Calculated properties

L10 NiFe in P4/mmm, #123 / MACE-MPA-0 (machine-learned potential) (remark: doubtful: the cell and its end members may not have kept one structure) / energy of mixing from Fe and Ni in the Fm-3m structure -110.2 meV/atom
L12 NiFe3 / rev-vdW-DF2 (remark: doubtful: it includes the strain energy of another functional's geometry) / energy of mixing from Fe and Ni in the Fm-3m structure -1.516 meV/atom